Simulation summary

Task: estimate the PBE+D3(BJ) result for a neutral gallium self-interstitial in SrGa$_2$Al$_2$ in Imm2, orthorhombic (25-atom cell, from the pure elements) (remark: doubtful: it includes the strain energy of another functional's geometry).
Answer: energy of formation 2.14 eV

Task: estimate the PBEsol result for the (110) facet of B2 CsBr (15.0 Å film).
Answer: ionization potential 5.23 eV
In the lab, CsBr (Pm-3m) shows an ionisation energy of 7.29 eV (photoelectric threshold).

Q: What does LDA give for P substituting for Te (site 1 of 8) in Ti2WMoTe8 in P3m1 (1 in 24)?
A: The electronic DOS in a window of about ±0.4 eV centered on the Fermi energy is 0.417 states/eV per atom.

Q: What does EAM (force field) give for Al$_3$Ni in Pm$\bar{3}$m, cubic?
A: The volume is 13.7 Å3/atom.